Calculated properties

Formula & Theory & Al-Cl distance to the leaving ligand in the reactant [Å] & Total Wiberg-Mayer bond order to the leaving ligand & Relaxed force constant of the bond that breaks [N/m] & Bader charge on the leaving ligand in the reactant [e] & Electronic dissociation energy to unrelaxed fragments [kJ/mol] \\
\hline
gas-phase reaction AlCl2(NEtMe) → AlCl(NEtMe) + Cl & PBE0-D3(BJ) & 2.085 & 0.94 & 265 & -0.82 & 491 \\
gas-phase reaction AlH2Cl → AlH2 + Cl & PBE0-D3(BJ) & 2.097 & 0.97 & 255 & -0.83 & 501 \\
the gas-phase reaction AlCl2(NMe2) → AlCl(NMe2) + Cl & PBE0-D3(BJ) & 2.084 & 0.94 & 265 & -0.82 & 491 \\